{"compound": "W3PdB3", "space_group": "Cmcm", "method": "r2SCAN", "mean Bader basin volume (W) [Å³]": 13.2, "mean Bader basin volume (Pd) [Å³]": 14.0, "mean Bader basin volume (B) [Å³]": 7.9}
{"compound": "CsLiAmO3", "space_group": "Cmcm", "method": "r2SCAN", "mean Bader basin volume (Cs) [Å³]": 33.7, "mean Bader basin volume (Li) [Å³]": 2.9, "mean Bader basin volume (Am) [Å³]": 16.7, "mean Bader basin volume (O) [Å³]": 16.5}
{"compound": "Y2S3", "space_group": "Ia-3", "method": "r2SCAN+rVV10", "mean Bader basin volume (Y) [Å³]": 14.8, "mean Bader basin volume (S) [Å³]": 32.4}
{"compound": "GaPO3S", "space_group": "P1", "method": "r2SCAN", "mean Bader basin volume (Ga) [Å³]": 10.1, "mean Bader basin volume (P) [Å³]": 4.2, "mean Bader basin volume (O) [Å³]": 17.6, "mean Bader basin volume (S) [Å³]": 32.5}
{"compound": "Pd-Ga-Al compound Pd8GaAl2", "space_group": "C2/m", "method": "r2SCAN", "mean Bader basin volume (Pd) [Å³]": 17.1, "mean Bader basin volume (Ga) [Å³]": 12.2, "mean Bader basin volume (Al) [Å³]": 5.9}
{"compound": "potassium magnesium vanadium bromide (KMgVBr6)", "space_group": "C2/c", "method": "r2SCAN+U+rVV10", "mean Bader basin volume (K) [Å³]": 22.0, "mean Bader basin volume (Mg) [Å³]": 5.9, "mean Bader basin volume (V) [Å³]": 10.3, "mean Bader basin volume (Br) [Å³]": 39.0}
{"compound": "strontium manganese hafnium sulfide (Sr2MnHfS5)", "space_group": "Cmc2_1", "method": "r2SCAN", "mean Bader basin volume (Sr) [Å³]": 18.7, "mean Bader basin volume (Mn) [Å³]": 13.1, "mean Bader basin volume (Hf) [Å³]": 12.5, "mean Bader basin volume (S) [Å³]": 29.2}
{"compound": "Mg-Zr-Zn compound MgZrZn", "space_group": "I4mm", "method": "r2SCAN", "mean Bader basin volume (Mg) [Å³]": 8.0, "mean Bader basin volume (Zr) [Å³]": 25.4, "mean Bader basin volume (Zn) [Å³]": 24.6}
{"compound": "lanthanum yttrium tin oxide (La2YSnO)", "space_group": "P4/mmm", "method": "r2SCAN", "mean Bader basin volume (La) [Å³]": 24.8, "mean Bader basin volume (Y) [Å³]": 19.0, "mean Bader basin volume (Sn) [Å³]": 42.4, "mean Bader basin volume (O) [Å³]": 12.6}
{"compound": "zirconium iron phosphide (ZrFe4P12)", "space_group": "Im-3", "method": "r2SCAN", "mean Bader basin volume (Zr) [Å³]": 13.4, "mean Bader basin volume (Fe) [Å³]": 9.8, "mean Bader basin volume (P) [Å³]": 14.8}
{"compound": "Ni(NO3)2·2H2O", "space_group": "P2_1/c", "method": "r2SCAN+U+rVV10", "mean Bader basin volume (Ni) [Å³]": 8.8, "mean Bader basin volume (N) [Å³]": 5.5, "mean Bader basin volume (H) [Å³]": 1.9, "mean Bader basin volume (O) [Å³]": 13.5}
{"compound": "K3SnTe3", "space_group": "P21/c", "method": "r2SCAN+rVV10", "mean Bader basin volume (K) [Å³]": 24.0, "mean Bader basin volume (Sn) [Å³]": 26.6, "mean Bader basin volume (Te) [Å³]": 58.3}
{"compound": "Fe-Co-Ga compound FeCo2Ga4", "space_group": "I4/mmm", "method": "r2SCAN", "mean Bader basin volume (Fe) [Å³]": 12.3, "mean Bader basin volume (Co) [Å³]": 12.6, "mean Bader basin volume (Ga) [Å³]": 13.8}
{"compound": "bismuth niobium telluride (BiNb6Te8)", "space_group": "P-3", "method": "r2SCAN", "mean Bader basin volume (Bi) [Å³]": 33.7, "mean Bader basin volume (Nb) [Å³]": 16.2, "mean Bader basin volume (Te) [Å³]": 29.6}
{"compound": "CoP2O6", "space_group": "C2/c", "method": "r2SCAN+U", "mean Bader basin volume (Co) [Å³]": 9.1, "mean Bader basin volume (P) [Å³]": 2.8, "mean Bader basin volume (O) [Å³]": 15.3}
{"compound": "thallium strontium plutonium chloride (TlSrPuCl6)", "space_group": "P-31c", "method": "r2SCAN+U", "mean Bader basin volume (Tl) [Å³]": 34.5, "mean Bader basin volume (Sr) [Å³]": 19.2, "mean Bader basin volume (Pu) [Å³]": 20.6, "mean Bader basin volume (Cl) [Å³]": 37.5}